Computed values

1. cubic La2O7Pd2 [Fd-3m]: hybrid DFT (HSE06) formation enthalpy -1.8 eV atom⁻¹
2. tetragonal Fe4Ni5 [I4/mmm]: DFT (PBEsol) formation enthalpy 0.0 eV atom⁻¹
3. Ag7Co3 [C2/m]: DFT (PBEsol) formation enthalpy 0.2 eV atom⁻¹
4. cubic BaInO6SbSr [F-43m]: mBEEF formation enthalpy -2.4 eV atom⁻¹
5. tetragonal BaCuFSe [P4/nmm]: DFT (r2SCAN) formation enthalpy -2.3 eV atom⁻¹
6. tetragonal Ba2Fe3O8Y [P4/mmm]: GAM (remark: doubtful: it includes the strain energy of another functional's geometry) formation enthalpy -1.8 eV atom⁻¹
7. cubic PuRh3 [Pm-3m]: SevenNet-l3i5 (machine-learned potential) formation enthalpy -0.2 eV atom⁻¹ [experimental value: formation enthalpy = -198 kJ/mol (298 K, Knudsen effusion mass spectrometry)]
8. Mn4CoAl5 [P4/mmm]: AM05 (remark: doubtful: it includes the strain energy of another functional's geometry) formation enthalpy -0.3 eV atom⁻¹